Computed values

beta-Si₃N₄, Hᵢ-P_Si pair, charge +1, spin 1/2, about C1 symmetry, nucleus: N with 1 P at 1.66 Å and 2 Si at 1.79 Å, 2.47 Å from the atom with the most spin
functional: r2SCAN on HSE06 geometries
remark: this charge is never the stable one
quadrupole coupling eQVzz/h of ¹⁴N: -3.14 MHz
net spin on the atom (in its Voronoi cell): 0.034 electrons